We ran BEEF-vdW on rescaled rev-vdW-DF2 geometries on a single Zn_Rh defect on a site 4.5 Å under the stepped (211) surface of Rh (remark: the same calculation in rev-vdW-DF2 missed its lab check on pure metals) and found that its Zn-for-Rh substitution energy vs. solid zinc and rhodium is -0.40 eV. We ran r2SCAN+rVV10 on rescaled rev-vdW-DF2 geometries on Sn substituting for one Si atom at a depth of 2.5 Å in Si-terminated tetragonal MoSi2(112) (remark: the same calculation in rev-vdW-DF2 missed its lab check on pure metals) and found that its substitutional defect formation energy with chemical potentials from solid α-Sn and solid Si is 2.26 eV and its solute segregation energy (zero at the corresponding site 4.4 Å deep, negative where this site is more stable) is 0.37 eV. When Mo(111) with one Mo atom 2.5 Å below the surface replaced by Ru is calculated with RPBE on rescaled rev-vdW-DF2 geometries (remark: the same calculation in rev-vdW-DF2 missed its lab check on pure metals), the Ru-for-Mo substitution energy vs. solid ruthenium and molybdenum is 0.52 eV and the solute segregation energy (zero at the corresponding site 5.2 Å deep, negative where this site is more stable) is -0.03 eV. We ran r2SCAN+rVV10 on rescaled rev-vdW-DF2 geometries on Cu(110) with one Cu atom 3.7 Å below the surface replaced by Ru (remark: the same calculation in rev-vdW-DF2 missed its lab check on pure metals) and found that its Ru-for-Cu substitution energy vs. solid ruthenium and copper is 0.96 eV. When Ir(100) with one Ir atom 1.8 Å below the surface replaced by Ge is calculated with r2SCAN+rVV10 on rescaled rev-vdW-DF2 geometries (remark: the same calculation in rev-vdW-DF2 missed its lab check on pure metals; the real surface reconstructs, unlike this one; metastable, as the impurity lies over 1 eV lower away from the site), the Ge-for-Ir substitution energy vs. solid germanium and iridium is 0.34 eV and the solute segregation energy (zero at the corresponding site 3.8 Å deep, negative where this site is more stable) is -0.14 eV. When S substituting for one Ru atom in the first layer of the Ru(0001) surface is calculated with r2SCAN+rVV10 on rescaled rev-vdW-DF2 geometries (remark: the same calculation in rev-vdW-DF2 missed its lab check on pure metals), the E_f(S_Ru) referenced to H2S(g) − H2(g) and solid Ru is -0.68 eV and the solute segregation energy (zero at the corresponding site 4.2 Å deep, negative where this site is more stable) is -2.71 eV. When substitutional Sn at a top-layer Al site of the Al-terminated RuAl(100) surface is calculated with rev-vdW-DF2 (remark: this method missed its lab check on pure metals), the substitutional defect formation energy with chemical potentials from solid α-Sn and solid Al is 0.46 eV and the solute segregation energy (zero at the corresponding site 5.8 Å deep, negative where this site is more stable) is -0.88 eV. We ran r2SCAN+rVV10 on rescaled rev-vdW-DF2 geometries on Si in place of one Ti atom 4.2 Å below the Si-terminated C49-TiSi2(021) surface (axes a < c < b) (remark: the same calculation in rev-vdW-DF2 missed its lab check on pure metals; the real surface would probably be partly covered by its own adatoms) and found that its Si-for-Ti substitution energy vs. solid silicon and titanium is 4.94 eV. We ran BEEF-vdW on rescaled rev-vdW-DF2 geometries on Si-terminated CoSi2(111) with one Co atom 3.8 Å below the surface replaced by Ge (remark: the same calculation in rev-vdW-DF2 missed its lab check on pure metals; the thin clean slab is slightly more stable with its upper planes slid) and found that its Ge_Co defect formation energy (μ_Ge from solid Ge, μ_Co from ferromagnetic bulk Co) is 2.42 eV. We ran rev-vdW-DF2 on Al(111) with one Al atom 2.4 Å below the surface replaced by Pt (remark: this method missed its lab check on pure metals) and found that its Pt-for-Al substitution energy vs. solid platinum and aluminum is -1.76 eV. When the Si-terminated PtSi(011) slab with I substituted at one Si site 3.1 Å below the surface (b < a < c setting) is calculated with r2SCAN+rVV10 on rescaled rev-vdW-DF2 geometries (remark: the same calculation in rev-vdW-DF2 missed its lab check on pure metals), the substitution energy ΔE_sub (I source: HI gas minus 0.5 H2, Si sink: solid Si) is 4.14 eV and the solute segregation energy (zero at the corresponding site 5.1 Å deep, negative where this site is more stable) is 0.15 eV. When the Al-terminated Al3Ti(110) slab with P substituted at one Al site 4.0 Å below the surface is calculated with rev-vdW-DF2 (remark: this method missed its lab check on pure metals), the substitutional impurity formation energy (μ_P set by gaseous PH3 minus 3/2 H2, μ_Al by bulk solid Al) is -1.05 eV. We ran r2SCAN+rVV10 on rescaled rev-vdW-DF2 geometries on Si-terminated Mo3Si(110) with one Mo atom 1.5 Å below the surface replaced by O (O moves off-site on relaxation) (remark: the same calculation in rev-vdW-DF2 missed its lab check on pure metals; metastable, as the impurity lies lower away from the site) and found that its E_f(O_Mo) referenced to H2O(g) − H2(g) and solid Mo is 1.97 eV and its solute segregation energy (zero at the corresponding site 4.1 Å deep, negative where this site is more stable) is -0.97 eV. When P in place of one Al atom 4.7 Å below the Al-terminated θ-CuAl2(001) surface is calculated with r2SCAN+rVV10 on rescaled rev-vdW-DF2 geometries (remark: the same calculation in rev-vdW-DF2 missed its lab check on pure metals), the substitutional impurity formation energy (μ_P set by gaseous PH3 minus 3/2 H2, μ_Al by bulk solid Al) is 0.55 eV. We ran RPBE on rescaled rev-vdW-DF2 geometries on Sb in place of one Al atom 2.1 Å below the Al/Co-terminated CoAl(110) surface (remark: the same calculation in rev-vdW-DF2 missed its lab check on pure metals) and found that its substitutional impurity formation energy (μ_Sb set by gaseous SbH3 minus 3/2 H2, μ_Al by bulk solid Al) is 0.72 eV and its solute segregation energy (zero at the corresponding site 4.1 Å deep, negative where this site is more stable) is -0.38 eV. When Ag in place of one Si atom 1.5 Å below the Si-terminated IrSi(011) surface (axes b < a < c) is calculated with RPBE on rescaled rev-vdW-DF2 geometries (remark: the same calculation in rev-vdW-DF2 missed its lab check on pure metals; metastable, as the impurity lies lower away from the site), the Ag-for-Si substitution energy vs. solid silver and silicon is 3.42 eV. When Ru/Si-terminated CsCl-type RuSi(110) with one Ru atom replaced by Hf at a depth of 4.2 Å is calculated with rev-vdW-DF2 (remark: this method missed its lab check on pure metals), the Hf-for-Ru substitution energy vs. solid hafnium and ruthenium is 1.58 eV. When Si-terminated tetragonal WSi2(112) with one W atom 3.1 Å below the surface replaced by O (O moves off-site on relaxation) is calculated with r2SCAN+rVV10 on rescaled rev-vdW-DF2 geometries (remark: the same calculation in rev-vdW-DF2 missed its lab check on pure metals), the E_f(O_W) referenced to H2O(g) − H2(g) and solid W is 2.55 eV and the solute segregation energy (zero at the corresponding site 5.1 Å deep, negative where this site is more stable) is -0.83 eV. We ran r2SCAN+rVV10 on rescaled rev-vdW-DF2 geometries on Si-terminated NiSi2(111) with one Ni atom 3.8 Å below the surface replaced by Ag (remark: the same calculation in rev-vdW-DF2 missed its lab check on pure metals; metastable, as a structure with a displaced host atom lies lower) and found that its Ag_Ni defect formation energy (μ_Ag from solid Ag, μ_Ni from ferromagnetic bulk Ni) is 3.87 eV. When the Zn_Ir defect 0.3 Å beneath the Al/Ir-terminated (110) surface of IrAl is calculated with r2SCAN+rVV10 on rescaled rev-vdW-DF2 geometries (remark: the same calculation in rev-vdW-DF2 missed its lab check on pure metals), the Zn-for-Ir substitution energy vs. solid zinc and iridium is 0.69 eV and the solute segregation energy (zero at the corresponding site 4.4 Å deep, negative where this site is more stable) is -1.44 eV. When substitutional aluminum on an ruthenium site in a-Ru50Zr50 (site-averaged) is calculated with r²SCAN (remark: not checked against measurements; a learned potential made the glass), the substitution energy relative to bulk Al and bulk Ru is -0.47 eV. We ran RPBE on rescaled rev-vdW-DF2 geometries on substitutional Zr at the Al site 2.5 Å below the Al/Sc-terminated Al3Sc(111) surface (remark: the same calculation in rev-vdW-DF2 missed its lab check on pure metals) and found that its Zr-for-Al substitution energy vs. solid zirconium and aluminum is 0.87 eV and its solute segregation energy (zero at the corresponding site 4.9 Å deep, negative where this site is more stable) is -0.16 eV. When As in place of one Ta atom 1.2 Å below the Si-terminated TaSi2(10-12) surface is calculated with rev-vdW-DF2 (remark: this method missed its lab check on pure metals; metastable, as the impurity lies lower away from the site), the substitutional impurity formation energy (μ_As set by gaseous AsH3 minus 3/2 H2, μ_Ta by bulk solid Ta) is 1.62 eV. We ran RPBE on r2SCAN geometries on substitutional copper on an tungsten site in a-W2N (site-averaged) (remark: not checked against measurements; a learned potential made the glass) and found that its substitution energy relative to bulk Cu and bulk W is 0.37 eV.